Computed values

crystal	space group	system	functional	remark	substitution energy [eV]
Pb<sub>5</sub>Mg<sub>2</sub>S<sub>5</sub>Se<sub>2</sub>	Cm, #8	tellurium substitutional on sulfur (site 5 of 5), 1 of 15 replaced	r2SCAN+rVV10	-	0.99
AlNiLa	P2<sub>1</sub>/c, #14	cadmium substitutional on aluminum, 1 of 8 replaced	MS-B86bl	doubtful: it includes the strain energy of another functional's geometry	0.77
Ca2N	R-3m	P substituting for N, 1 in 16	MACE-MPA-0 (machine-learned potential)	-	0.47
Ag4In5	C2/m	Ga substituting for In (10-fold site), 1 in 15	DFT (r2SCAN)	-	0.08
MoSnO<sub>4</sub>	I4<sub>1</sub>md, #109	tantalum substitutional on molybdenum, 1 of 4 replaced	r2SCAN+D3(BJ)	not the ground state; doubtful: it includes the strain energy of another functional's geometry	-3.09
6R-TaS2	R3m	Cr substituting for Ta (site 1 of 2), 1 in 8	rVV10	-	0.96
YRhZn4	F-43m	Sc substituting for Y, 1 in 4	DFT-LDA	doubtful: it includes the strain energy of another functional's geometry	-0.06
Sc12ZnIn3	P4/mmm	Pb substituting for In (site 2 of 2), 1 in 6	PET-OMat-S (machine-learned potential)	-	0.05
Cu<sub>3</sub>AsS<sub>4</sub>	P-43m, #215	vanadium substitutional on arsenic, 1 of 4 replaced	rev-vdW-DF2	doubtful: it includes the strain energy of another functional's geometry	-2.52
HgCd<sub>3</sub>Te<sub>4</sub>	Amm2, #38	arsenic substitutional on tellurium (next to 4 Cd), 1 of 16 replaced	r2SCAN+D3(BJ)-ATM	doubtful: it includes the strain energy of another functional's geometry	1.49
Co<sub>12</sub>W<sub>2</sub>TaTi	Amm2, #38	zirconium substitutional on tungsten (site 1 of 2), 1 of 4 replaced	DFT (PBEsol)	-	-0.24
BeB<sub>2</sub>C<sub>2</sub>	Pmmn, #59	mercury substitutional on boron (site 3 of 3), 1 of 16 replaced	DFT-LDA	doubtful: it includes the strain energy of another functional's geometry	8.03
Y3ZrAs4	Cmmm	Ge substituting for As (next to 4 Y and 2 Zr), 1 in 16	DFT (r2SCAN)	-	1.31
YMg<sub>15</sub>	P-6m2, #187	copper substitutional on magnesium (site 1 of 5), 1 of 45 replaced	DFT (PBEsol)	-	0.46
SnPb<sub>4</sub>Se<sub>2</sub>Te<sub>3</sub>	C2/m, #12	arsenic substitutional on tellurium (site 2 of 2), 1 of 9 replaced	DFT-LDA	doubtful: it includes the strain energy of another functional's geometry	1.12
HgMgSi<sub>2</sub>As<sub>4</sub>	I-4, #82	selenium substitutional on arsenic, 1 of 20 replaced	hybrid DFT (HSE06)	doubtful: it includes the strain energy of another functional's geometry	0.68